Relaxed structures from a DFT study of MeOH adsorbed on bare Ag(111)

They can include metastable forms and reference structures, such as a clean host or a free molecule. Learned potentials proposed many of the starting structures, and made any amorphous part.

A slab (Ag64CH4O), relaxed in r2SCAN+rVV10 with the first 32 atoms held:
70
Lattice="11.5303 0 0 -5.7651 9.9855 0 0 0 24" pbc="T T F"
Ag 0 1.664 5
Ag 2.883 1.664 5
Ag 5.765 1.664 5
Ag 8.648 1.664 5
Ag -1.441 4.161 5
Ag 1.441 4.161 5
Ag 4.324 4.161 5
Ag 7.206 4.161 5
Ag -2.883 6.657 5
Ag 0 6.657 5
Ag 2.883 6.657 5
Ag 5.765 6.657 5
Ag -4.324 9.153 5
Ag -1.441 9.153 5
Ag 1.441 9.153 5
Ag 4.324 9.153 5
Ag 1.441 0.832 7.354
Ag 4.324 0.832 7.354
Ag 7.206 0.832 7.354
Ag 10.089 0.832 7.354
Ag 0 3.329 7.354
Ag 2.883 3.329 7.354
Ag 5.765 3.329 7.354
Ag 8.648 3.329 7.354
Ag -1.441 5.825 7.354
Ag 1.441 5.825 7.354
Ag 4.324 5.825 7.354
Ag 7.206 5.825 7.354
Ag -2.883 8.321 7.354
Ag 0 8.321 7.354
Ag 2.883 8.321 7.354
Ag 5.765 8.321 7.354
Ag 2.863 0.01 9.698
Ag 5.738 0.01 9.696
Ag 8.632 0.016 9.679
Ag 11.51 0.015 9.689
Ag 1.42 2.51 9.689
Ag 4.301 2.51 9.69
Ag 7.184 2.509 9.69
Ag 10.069 2.509 9.69
Ag -0.023 5.009 9.697
Ag 2.86 5.005 9.69
Ag 5.741 5.005 9.693
Ag 8.625 4.999 9.682
Ag -1.463 7.503 9.7
Ag 1.415 7.5 9.694
Ag 4.3 7.502 9.69
Ag 7.179 7.504 9.682
Ag -0.023 1.679 12.034
Ag 2.855 1.683 12.038
Ag 5.742 1.681 12.032
Ag 8.628 1.681 12.035
Ag -1.47 4.174 12.033
Ag 1.418 4.172 12.038
Ag 4.297 4.174 12.037
Ag 7.176 4.17 12.037
Ag -2.935 6.654 12
Ag -0.019 6.658 12.043
Ag 2.861 6.671 12.033
Ag 5.733 6.671 12.039
Ag -4.353 9.164 12.033
Ag -1.473 9.181 12.043
Ag 1.442 9.181 12.001
Ag 4.305 9.168 12.037
O -0.832 7.984 14.34
H -1.595 7.569 14.757
H 0.85 9.016 14.813
C 0.013 8.561 15.344
H -0.514 9.334 15.906
H 0.395 7.795 16.022

A slab (Ag64CH4O), relaxed in r2SCAN+rVV10 with the first 32 atoms held:
70
Lattice="11.5303 0 0 -5.7651 9.9855 0 0 0 24" pbc="T T F"
Ag 0 1.664 5
Ag 2.883 1.664 5
Ag 5.765 1.664 5
Ag 8.648 1.664 5
Ag -1.441 4.161 5
Ag 1.441 4.161 5
Ag 4.324 4.161 5
Ag 7.206 4.161 5
Ag -2.883 6.657 5
Ag 0 6.657 5
Ag 2.883 6.657 5
Ag 5.765 6.657 5
Ag -4.324 9.153 5
Ag -1.441 9.153 5
Ag 1.441 9.153 5
Ag 4.324 9.153 5
Ag 1.441 0.832 7.354
Ag 4.324 0.832 7.354
Ag 7.206 0.832 7.354
Ag 10.089 0.832 7.354
Ag 0 3.329 7.354
Ag 2.883 3.329 7.354
Ag 5.765 3.329 7.354
Ag 8.648 3.329 7.354
Ag -1.441 5.825 7.354
Ag 1.441 5.825 7.354
Ag 4.324 5.825 7.354
Ag 7.206 5.825 7.354
Ag -2.883 8.321 7.354
Ag 0 8.321 7.354
Ag 2.883 8.321 7.354
Ag 5.765 8.321 7.354
Ag 2.859 0.012 9.688
Ag 5.742 0.019 9.704
Ag 8.625 0.012 9.687
Ag 11.507 0.013 9.691
Ag 1.417 2.511 9.685
Ag 4.307 2.506 9.702
Ag 7.178 2.506 9.699
Ag 10.069 2.511 9.684
Ag -0.024 5.006 9.692
Ag 2.856 5.007 9.684
Ag 5.743 5.007 9.686
Ag 8.628 5.007 9.685
Ag -1.464 7.501 9.689
Ag 1.418 7.501 9.687
Ag 4.301 7.502 9.691
Ag 7.183 7.503 9.693
Ag -0.025 1.68 12.037
Ag 2.843 1.676 12.02
Ag 8.639 1.679 12.016
Ag -1.466 4.174 12.037
Ag 1.414 4.175 12.032
Ag 4.292 4.191 12.015
Ag 7.188 4.185 12.018
Ag -2.908 6.67 12.037
Ag -0.025 6.67 12.033
Ag 2.856 6.671 12.037
Ag 5.739 6.672 12.037
Ag -4.352 9.167 12.037
Ag -1.475 9.158 12.027
Ag 1.425 9.157 12.026
Ag 4.301 9.166 12.035
Ag 5.737 1.673 12.058
O 5.933 1.833 14.538
H 6.788 2.273 14.627
H 4.881 3.626 14.82
H 3.991 2.108 15.062
C 4.945 2.609 15.224
H 5.157 2.649 16.295

A slab (Ag64CH4O), relaxed in rev-vdW-DF2 with the first 32 atoms held:
70
Lattice="11.6167 0 0 -5.8084 10.0604 0 0 0 24.18" pbc="T T F"
Ag 0 1.676 5.037
Ag 2.905 1.676 5.037
Ag 5.808 1.676 5.037
Ag 8.713 1.676 5.037
Ag -1.452 4.192 5.037
Ag 1.452 4.192 5.037
Ag 4.356 4.192 5.037
Ag 7.26 4.192 5.037
Ag -2.905 6.707 5.037
Ag 0 6.707 5.037
Ag 2.905 6.707 5.037
Ag 5.808 6.707 5.037
Ag -4.356 9.222 5.037
Ag -1.452 9.222 5.037
Ag 1.452 9.222 5.037
Ag 4.356 9.222 5.037
Ag 1.452 0.838 7.409
Ag 4.356 0.838 7.409
Ag 7.26 0.838 7.409
Ag 10.165 0.838 7.409
Ag 0 3.354 7.409
Ag 2.905 3.354 7.409
Ag 5.808 3.354 7.409
Ag 8.713 3.354 7.409
Ag -1.452 5.869 7.409
Ag 1.452 5.869 7.409
Ag 4.356 5.869 7.409
Ag 7.26 5.869 7.409
Ag -2.905 8.383 7.409
Ag 0 8.383 7.409
Ag 2.905 8.383 7.409
Ag 5.808 8.383 7.409
Ag 2.882 0.013 9.763
Ag 5.787 0.013 9.765
Ag 8.691 0.01 9.758
Ag 11.595 0.01 9.756
Ag 1.432 2.528 9.76
Ag 4.335 2.528 9.763
Ag 7.238 2.527 9.758
Ag 10.143 2.535 9.772
Ag -0.027 5.04 9.777
Ag 2.883 5.044 9.76
Ag 5.785 5.045 9.757
Ag 8.697 5.04 9.774
Ag -1.473 7.559 9.76
Ag 1.432 7.559 9.761
Ag 4.334 7.559 9.764
Ag 7.237 7.558 9.758
Ag -0.016 1.676 12.108
Ag 2.883 1.689 12.126
Ag 5.785 1.691 12.129
Ag 8.684 1.681 12.112
Ag 1.442 4.204 12.117
Ag 4.333 4.207 12.127
Ag 7.222 4.204 12.108
Ag -2.932 6.733 12.111
Ag -0.02 6.732 12.117
Ag 2.882 6.722 12.125
Ag 5.785 6.721 12.124
Ag -4.38 9.235 12.127
Ag -1.476 9.239 12.128
Ag 1.43 9.237 12.128
Ag 4.334 9.236 12.128
Ag -1.473 4.211 12.153
O -1.459 3.948 14.693
H -1.548 2.979 14.758
H 8.105 4.271 15.068
H -2.399 5.647 15.323
C -2.518 4.564 15.447
H -2.437 4.31 16.515

A slab (Ag64CH4O), relaxed in vdW-DF2 with the first 32 atoms held:
70
Lattice="12.2405 0 0 -6.1203 10.6006 0 0 0 25.4784" pbc="T T F"
Ag 0 1.767 5.308
Ag 3.061 1.767 5.308
Ag 6.12 1.767 5.308
Ag 9.181 1.767 5.308
Ag -1.53 4.417 5.308
Ag 1.53 4.417 5.308
Ag 4.59 4.417 5.308
Ag 7.65 4.417 5.308
Ag -3.061 7.067 5.308
Ag 0 7.067 5.308
Ag 3.061 7.067 5.308
Ag 6.12 7.067 5.308
Ag -4.59 9.717 5.308
Ag -1.53 9.717 5.308
Ag 1.53 9.717 5.308
Ag 4.59 9.717 5.308
Ag 1.53 0.883 7.807
Ag 4.59 0.883 7.807
Ag 7.65 0.883 7.807
Ag 10.71 0.883 7.807
Ag 0 3.534 7.807
Ag 3.061 3.534 7.807
Ag 6.12 3.534 7.807
Ag 9.181 3.534 7.807
Ag -1.53 6.184 7.807
Ag 1.53 6.184 7.807
Ag 4.59 6.184 7.807
Ag 7.65 6.184 7.807
Ag -3.061 8.834 7.807
Ag 0 8.834 7.807
Ag 3.061 8.834 7.807
Ag 6.12 8.834 7.807
Ag 3.052 0.005 10.292
Ag 6.112 0.005 10.294
Ag 9.174 0.001 10.286
Ag 12.233 0.001 10.284
Ag -1.537 2.661 10.304
Ag 1.524 2.654 10.287
Ag 4.583 2.655 10.292
Ag 7.642 2.653 10.285
Ag -3.062 5.302 10.304
Ag -0.012 5.303 10.308
Ag 3.054 5.306 10.287
Ag 6.109 5.308 10.283
Ag -1.537 7.958 10.286
Ag 1.525 7.956 10.288
Ag 4.582 7.956 10.294
Ag 7.639 7.956 10.284
Ag 0.006 1.751 12.784
Ag 3.059 1.768 12.805
Ag 6.115 1.77 12.806
Ag 9.17 1.757 12.787
Ag -1.531 4.427 12.811
Ag 1.544 4.417 12.79
Ag 4.586 4.42 12.806
Ag 7.625 4.417 12.78
Ag -3.071 7.087 12.783
Ag 0.001 7.085 12.791
Ag 3.058 7.07 12.803
Ag 6.116 7.07 12.804
Ag -4.594 9.718 12.806
Ag -1.535 9.724 12.806
Ag 1.527 9.72 12.802
Ag 4.588 9.719 12.806
O -1.502 4.218 15.485
H -1.574 3.257 15.615
H 8.694 4.545 15.933
H -2.449 5.938 16.071
C -2.556 4.872 16.26
H -2.427 4.673 17.325

A slab (Ag64CH4O), relaxed in RPBE with the first 32 atoms held:
70
Lattice="11.9096 0 0 -5.9548 10.314 0 0 0 24.7896" pbc="T T F"
Ag 0 1.719 5.165
Ag 2.978 1.719 5.165
Ag 5.955 1.719 5.165
Ag 8.932 1.719 5.165
Ag -1.488 4.298 5.165
Ag 1.488 4.298 5.165
Ag 4.466 4.298 5.165
Ag 7.443 4.298 5.165
Ag -2.978 6.876 5.165
Ag 0 6.876 5.165
Ag 2.978 6.876 5.165
Ag 5.955 6.876 5.165
Ag -4.466 9.454 5.165
Ag -1.488 9.454 5.165
Ag 1.488 9.454 5.165
Ag 4.466 9.454 5.165
Ag 1.488 0.859 7.596
Ag 4.466 0.859 7.596
Ag 7.443 0.859 7.596
Ag 10.421 0.859 7.596
Ag 0 3.439 7.596
Ag 2.978 3.439 7.596
Ag 5.955 3.439 7.596
Ag 8.932 3.439 7.596
Ag -1.488 6.017 7.596
Ag 1.488 6.017 7.596
Ag 4.466 6.017 7.596
Ag 7.443 6.017 7.596
Ag -2.978 8.595 7.596
Ag 0 8.595 7.596
Ag 2.978 8.595 7.596
Ag 5.955 8.595 7.596
Ag 2.955 0.013 10.003
Ag 5.932 0.013 10.004
Ag 8.91 0.012 10.001
Ag 11.887 0.012 10
Ag 1.467 2.592 10.002
Ag 4.444 2.592 10.003
Ag 7.421 2.591 10.002
Ag 10.398 2.594 10.005
Ag -0.024 5.169 10.009
Ag 2.955 5.17 10.003
Ag 5.932 5.17 10.002
Ag 8.911 5.169 10.007
Ag -1.511 7.749 10.003
Ag 1.467 7.748 10.003
Ag 4.444 7.749 10.004
Ag 7.421 7.748 10.002
Ag -0.023 1.728 12.415
Ag 2.954 1.732 12.421
Ag 5.931 1.733 12.422
Ag 8.908 1.73 12.418
Ag -1.514 4.31 12.435
Ag 1.467 4.31 12.42
Ag 4.442 4.311 12.422
Ag 7.416 4.31 12.418
Ag -3.003 6.892 12.419
Ag -0.023 6.893 12.419
Ag 2.954 6.89 12.421
Ag 5.93 6.89 12.421
Ag -4.491 9.468 12.422
Ag -1.513 9.469 12.422
Ag 1.465 9.469 12.422
Ag 4.442 9.469 12.423
H -1.299 2.839 15.678
O -1.322 3.748 16.015
H 8.525 3.622 16.478
C 9.499 3.842 16.95
H -2.425 4.879 17.31
H 9.639 3.172 17.816
